| Crystal | Space group | Case | Functional | Remark | Result | expt. |
|---|---|---|---|---|---|---|
| MnAl5 | P21/m | - | v2-sregTM | - | density of states within about 0.4 eV of the Fermi level 0.534 states/eV per atom | - |
| TiSn2TaSe8 | C2/m | neutral Sn_Se (site 3 of 4), supercell of 24 atoms | r²SCAN+SOC | - | density of states within about 0.4 eV of the Fermi level 0.376 states/eV per atom | - |
| La2Ir | P-3m1 | neutral H interstitial, 27-atom cell | DFT (r2SCAN) | - | density of states within about 0.4 eV of the Fermi level 0.747 states/eV per atom | - |
| MgZr3Pt2PdAl2 | Cm | neutral Mg_Pt, supercell of 27 atoms | hybrid DFT (HSE06) | - | density of states within about 0.4 eV of the Fermi level 0.398 states/eV per atom | - |
| Ca2Cu4AlGe3 | P-4m2 | neutral Ge vacancy (5-fold site), 30-atom cell | DFT (r2SCAN) | - | density of states within about 0.4 eV of the Fermi level 0.381 states/eV per atom | - |
| CuGaTe2 | P3m1 | - | DFT (r2SCAN) | - | density of states within about 0.4 eV of the Fermi level 0.220 states/eV per atom; shear modulus (Hill average) 21.59 GPa; Young's modulus (Hill average) 56.78 GPa; elastic constant C11 79.17 GPa; elastic constant C12 43.52 GPa; elastic constant C13 26.26 GPa | CuGaTe2 (chalcopyrite, I-42d): Young's modulus 60.4 GPa (ultrasound) |
| Nb2CN | P-6m2 | Cl_C, 1 in every 8 substituted | DFT-PBEsol | - | density of states within about 0.4 eV of the Fermi level 0.366 states/eV per atom | - |
| Zr2ZnSi | C2 | Hf_Zr (next to 3 Si and 4 Zn), 1 in every 14 substituted | HSEsol | - | density of states within about 0.4 eV of the Fermi level 0.461 states/eV per atom | - |
| Ni3Sn-type Ti3In | - | Ga_In, 1 in every 6 substituted | DFT-PBEsol | - | density of states within about 0.4 eV of the Fermi level 1.217 states/eV per atom | - |
| La3PbC | Pm-3m | - | MS-B86bl | - | density of states within about 0.4 eV of the Fermi level 0.544 states/eV per atom | - |
| ScMo2Fe9 | R-3m | - | DFT-PBEsol | - | density of states within about 0.4 eV of the Fermi level 1.273 states/eV per atom; spin polarisation near the Fermi level 0.06 %; largest spin moment on one atom 1.665 μB | - |
| AuCuSi | F-43m | neutral Au vacancy, 24-atom cell | DFT (r2SCAN) | doubtful: the cell's symmetry or starting geometry may have kept it from a lower structure | density of states within about 0.4 eV of the Fermi level 0.368 states/eV per atom | - |